Simulation summary

compound & case & method & remark & result \\
\hline
amorphous gallium zinc oxide with an atomic Ga:Zn ratio of 1:5 & Zn atom (bonded to 4 O; 2.77 Å from the defect) at an O vacancy (charge +2; the missing O was bonded to 1 Ga and 2 Zn; nearest metals Ga at 2.4 Å, Zn at 2.7 Å, Zn at 2.7 Å, Zn at 2.7 Å and Zn at 2.8 Å) & LAK on r2SCAN geometries & such values missed their lab check; a learned potential made the glass; the sign means little, as η is near 1 & C_Q (e²qQ/h) of ⁶⁷Zn 29.4 MHz \\
non-crystalline In–Ga–Zn oxide with [In]:[Ga]:[Zn] = 1:3:6 & Zn atom (bonded to 4 O at 1.94 to 2.05 Å) (the lower in coupling of 2 such), quenched sample no. 7, free of defects & HSE06 on r2SCAN geometries & such values missed their lab check; a learned potential made the glass & C_Q (e²qQ/h) of ⁶⁷Zn 9.6 MHz \\
amorphous indium zinc oxide with an atomic In:Zn ratio of 1:2 & Zn atom (bonded to 4 O; 3.15 Å from the defect) at an O vacancy with one H 2.5 Å away (charge -1; as H on metal; the missing O was bonded to 1 In and 3 Zn; the metals nearest to the vacant site are In at 1.6 Å, Zn at 1.8 Å, Zn at 1.8 Å, Zn at 2.1 Å and In at 3.4 Å) & HSE06 on r2SCAN geometries & such values missed their lab check; a learned potential made the glass; it may ionize in a larger cell; metals trap two of the electrons, and in HSE06 such forms are almost never as stable as charge +1 & C_Q (e²qQ/h) of ⁶⁷Zn 16.3 MHz \\
amorphous gallium zinc oxide with an atomic Ga:Zn ratio of 1:1 & Zn atom (bonded to 3 O and 1 H; to 4 O without the defect; 1.66 Å from the defect) at an O vacancy with one H 4.0 Å away (charge -1; as H on metal; the missing O was bonded to 2 Ga and 2 Zn; the metals nearest to the vacant site are Ga at 1.3 Å, Zn at 1.8 Å, Zn at 2.1 Å, Zn at 3.2 Å and Zn at 3.4 Å) & HSE06 on r2SCAN geometries & such values missed their lab check; a learned potential made the glass; metals trap two of the electrons & C_Q (e²qQ/h) of ⁶⁷Zn 25.6 MHz \\
amorphous indium zinc oxide with an atomic In:Zn ratio of 1:5 & Zn atom (bonded to 4 O; 3.56 Å from the defect) at an O vacancy with one H 2.6 Å away (charge +1; as H on metal; the missing O was bonded to 1 In and 3 Zn; the metals nearest to the vacant site are Zn at 2.4 Å, Zn at 2.6 Å, Zn at 2.7 Å, In at 2.9 Å and Zn at 3.1 Å) & HSE06 on r2SCAN geometries & such values missed their lab check; a learned potential made the glass; includes a lasting rearrangement of the glass & C_Q (e²qQ/h) of ⁶⁷Zn 14.6 MHz \\
amorphous gallium zinc oxide with an atomic Ga:Zn ratio of 1:2 & Zn atom (bonded to 4 O; 2.52 Å from the defect) at an O vacancy holding two H (charge +2; as one H on metal and a hydroxyl; the missing O was bonded to 1 Ga and 3 Zn; nearest metals Ga at 1.7 Å, Zn at 2.1 Å, Zn at 2.3 Å, Zn at 2.9 Å and Ga at 3.4 Å) & HSE06 on r2SCAN geometries & such values missed their lab check; a learned potential made the glass & C_Q (e²qQ/h) of ⁶⁷Zn 18.3 MHz \\
amorphous indium zinc oxide with an atomic In:Zn ratio of 1:3 & Zn atom (bonded to 4 O; 3.88 Å from the defect) at an O vacancy with one H 3.7 Å away (charge -1; as H on metal; the missing O was bonded to 4 Zn; the metals nearest to the vacant site are Zn at 1.3 Å, Zn at 1.7 Å, Zn at 1.7 Å, Zn at 2.8 Å and In at 3.3 Å) & r2SCAN meta-GGA & such values missed their lab check; a learned potential made the glass; it may ionize in a larger cell; metals trap two of the electrons, and in HSE06 such forms are almost never as stable as charge +1; includes a lasting rearrangement of the glass & C_Q (e²qQ/h) of ⁶⁷Zn 19.0 MHz; quadrupolar asymmetry 0.47 \\